crystal & system & theory & remark & result \\
\hline
non-crystalline InGaZnO$_{4}$ & In atom (neighbours O at 2.09, 2.15, 2.17, 2.17 and 2.20 Å; nearest metal Ga at 2.93 Å; 2.76 Å from the defect) at an O vacancy with one H 2.5 Å away (charge 0; as H on metal; the missing O was bonded to 2 In and 2 Zn; the metals nearest to the vacant site are In at 2.3 Å, Zn at 2.4 Å, Zn at 2.4 Å, In at 2.8 Å and Zn at 2.9 Å) & r²SCAN & a learned potential made the glass; it may ionize in a larger cell; this form is never the stable one in HSE06 & s-projected atomic spin population (PAW sphere) 0.007 electrons; p-projected spin density integrated over the atomic PAW sphere 0.002 electrons; n$_{d}$↑ − n$_{d}$↓ in the atom's PAW sphere 0.000 electrons \\
single interstitial Cu atom in a-La$_{2}$Si$_{2}$O$_{7}$ & q = +1 e, averaged over the simulation cells & r²SCAN & not checked against measurements; a learned potential made the glass & activation barrier for moving 10 Å from the ground-state site 1.46 eV \\
bare monoclinic HfO2(-111) & band of the symmetric Si-C stretch of CH3 bonded to Si (one mode per cell) at the reacting site after the step SiMe2(NMe2)2 → SiMe2(NMe2)* + NMe2*, 1.3 nm² cell & rev-vdW-DF2 & not checked against measurements; the product may have lower forms & infrared intensity per cell for polarization perpendicular to the surface 0.8 km/mol \\
O-vacancy defect near the interface between HfO$_{2}$ and GaAs(110) & 4.2 Å into amorphous HfO$_{2}$ from interface 1, the upper GaAs(110) face against HfO$_{2}$, site bonded to 4 Hf & HISS & one site in one model; the glass itself may hold the carrier; the defect moves or rebonds away from this site; includes a wider rearrangement of the stack; a lower structure may be missing; the same calculation in HSE06 missed its lab check & energy of the +2/0 transition level relative to the valence-band edge of GaAs 1.60 eV \\
pristine Ru(0001) & band of the C-C stretch of CH bonded to two C and Ru (mixed with the bend of CH bonded to two C and Ru; the 2nd highest in wavenumber of 5 such; 2 modes per cell) at the reacting site after the step RuCp2 → Ru(C5H5)* + C5H5*, A$_{cell}$ = 1.0 nm² & PBEsol & the product may have lower forms & average bond length for the stretching mode 1.461 Å \\
InF$_{3}$(01$\bar{1}$2) & top In atom (originally bonded to 6 F) carrying 1 en (en = ethylenediamine), A = 1.17 nm² per surface cell & r²SCAN+rVV10 & - & Bader charge of the In atom 2.15 e; overall QTAIM (Bader) charge of the ligands 0.36 e; outward shift of the In atom -0.01 Å; shortest In–surface bond length 2.04 Å; remaining surface coordination of the In atom, ligands excluded 5 \\
reactant complex of the gas-phase protolysis MoCp2Cl2 + CH3OH → Mo(CH3O)CpCl2 + CpH & singlet state & ωB97X-D3(BJ) & - & entropy change from the isolated reactants at 298 K and 1 bar -154.4 J/(mol K); r(Cl–H) for the extra bond linking the two reactants 2.21 Å; Mayer bond index of the additional Cl–H bond joining the two reactants 0.13; Σq_Hirshfeld (atoms of reactant 1) 0.06 e \\
bare anatase TiO$_{2}$(101) & band of the Mo-O stretch of O bonded to Mo and Ti (one mode per cell) at the reacting site after the step MoO2Cl2 → MoO2Cl* + Cl*, A$_{cell}$ = 1.2 nm² & rev-vdW-DF2 & not checked against measurements; the product may have lower forms & infrared intensity per cell for polarization perpendicular to the surface 40 km/mol \\